reaction of [Ni(H₂O)₆]²⁺ with C₅HF₆O₂⁻ in water to give [Ni(C₅HF₆O₂)(H₂O)₄]⁺ and 2 H₂O, ligand, in any protonation state: hexafluoroacetylacetonate | r2SCAN-D4/SMD//B3LYP-D4 with no outer waters (remark: the same calculation in ωB97M-V/SMD missed its lab check; the method's mean absolute error on like measurements is 8.8 log units) | log10 K_assoc at T = 25 °C 8.9